DFT results

PBE run on tetragonal ordered Sn0.5Ge0.25Si0.25 (P-4m2) finished: E_form = 0.09 eV/atom
RPBE run on orthorhombic La2CdPb (Amm2) finished: E_form = -0.43 eV/atom
PBEsol run on rhombohedral ordered In0.4Ga0.6As (R3m) finished: E_form = -0.24 eV/atom
PBEsol run on hexagonal PbSrTi2O6 (P-6m2) finished: E_form = -2.58 eV/atom
LDA run on hexagonal TaMoN2 (P-6m2) finished: E_form = -1.12 eV/atom
r2SCAN+rVV10 run on rhombohedral ordered Sn0.375Ge0.0625Si0.5625 (R3m) (remark: doubtful: it includes the strain energy of another functional's geometry) finished: E_form = 0.16 eV/atom
PBE run on SnMoSe2S2 (P3m1) (remark: doubtful: it includes the strain energy of another functional's geometry) finished: E_form = -0.31 eV/atom
PBE run on hexagonal BiVS4 (P-6m2) (remark: doubtful: it includes the strain energy of another functional's geometry) finished: E_form = -0.17 eV/atom
PBE run on NiAs-type TiTe finished: E_form = -0.62 eV/atom
PET-OMat-S (machine-learned potential) run on Ru4GeSi3 (R3) finished: E_form = -0.51 eV/atom
PBEsol run on monoclinic YScAl2O6 (P2_1/c) finished: E_form = -3.19 eV/atom
PBEsol run on Ti2MnFe (P4/mmm) finished: E_form = -0.38 eV/atom
PBEsol run on tetragonal Pb3HfTi2O9 (P4mm) finished: E_form = -2.49 eV/atom
LDA run on SnGeSiO6 (P2) finished: E_form = -2.08 eV/atom
PBE+U run on rhombohedral SrMnC2O6 (R-3m) finished: E_form = -2.30 eV/atom
PET-OMAD-S (machine-learned potential) run on trigonal Sb3In2 (P-3m1) (remark: doubtful: it relaxed to a cell whose proportions differ from the given one's by over 8%) finished: E_form = 0.06 eV/atom
revPBE+D3(BJ) run on orthorhombic ordered In0.5Al0.5P0.5As0.5 (Pmm2) finished: E_form = -0.27 eV/atom
PBE run on trigonal Mg2Zn4S5Se (P3m1) finished: E_form = -0.96 eV/atom
r2SCAN+D3(BJ) run on trigonal Bi5GaSe4Te5 (P3m1) finished: E_form = -0.31 eV/atom
optB86b-vdW run on Ni2GeSi2 (I4/mmm) (remark: doubtful: it includes the strain energy of another functional's geometry) finished: E_form = -0.12 eV/atom
PET-OMAD-S (machine-learned potential) run on monoclinic ordered Al0.5In0.5N (Pm), Pm-ordered, unlike-pair fraction 44% finished: E_form = -0.47 eV/atom
revTPSS run on 14H-SiC (remark: doubtful: it includes the strain energy of another functional's geometry) finished: E_form = -0.37 eV/atom [expt.: SiC (β, cubic, F-43m): formation enthalpy = -65.3 kJ/mol (298 K)]
LAK run on PbTi2SnO6 (P4/mmm) (remark: doubtful: it includes the strain energy of another functional's geometry) finished: E_form = -2.53 eV/atom
PBE run on cubic ordered Ta0.75Nb0.25C (Pm-3m) (remark: doubtful: it includes the strain energy of another functional's geometry) finished: E_form = -0.63 eV/atom
PBEsol run on orthorhombic Na2GeO3 (Cmc2_1) finished: E_form = -1.82 eV/atom
PET-OMat-S (machine-learned potential) run on trigonal ordered SnS0.8Se1.2 (P-3m1) (remark: doubtful: it includes the strain energy of another functional's geometry) finished: E_form = -0.34 eV/atom
LDA run on rhombohedral ordered Sc0.5Al0.5N (R-3m) finished: E_form = -1.90 eV/atom
r2SCAN run on monoclinic Nb2Se5 (C2/m) (remark: doubtful: it includes the strain energy of another functional's geometry) finished: E_form = -0.54 eV/atom
PBEsol run on CuCo6 (Cmcm) finished: E_form = 0.26 eV/atom
r2SCAN run on orthorhombic VSnS4 (Cmmm) finished: E_form = -0.59 eV/atom
PET-OMAD-S (machine-learned potential) run on rhombohedral In5NP2As2 (R3m) finished: E_form = -0.04 eV/atom
LDA run on antiperovskite Ca3PbO (Pm-3m) finished: E_form = -1.82 eV/atom